Simulation summary

At the one-shot HSE06 on r2SCAN+rVV10 orbitals and geometries level, a free-standing (-101) film of 8 cation layers cut from monoclinic (P21/c) HfO2 (with 2 H2O taken up on each face per 35 Å² cell) (remark: not checked against measurements; sensitive to the arrangement of H; the k-mesh can miss a band edge) shows a mean electron affinity χ of the two faces, referenced to the bulk conduction band minimum of 1.53 eV.
According to HSE06 on r2SCAN+rVV10 geometries, a free-standing (110) film of 8 cation layers cut from monoclinic (P21/c) ZrO2 (with 3 × (O replaced by NH) on each face per 39 Å² cell) (remark: not checked against measurements; sensitive to the arrangement of H; the k-mesh can miss a band edge) has a mean electron affinity χ of the two faces, referenced to the bulk conduction band minimum of 0.80 eV.